{"formula": "Sn2Pb4S3Te3", "sg": "#156", "case": "Li_{Sn} (next to 3 S and 3 Te), 1/6 substitution", "xc": "r2SCAN+rVV10", "remark": "doubtful: the moment doesn't fit the electron count, so bands are partly filled on this k-mesh", "total spin magnetic moment of the cell [μB]": 0.555, "largest local magnetic moment (spin contribution) [μB]": 0.056}
{"formula": "PdCaBN", "sg": "#129", "xc": "PET-MAD-S 1.6 (machine-learned potential)", "heat of formation [eV/atom]": -1.06}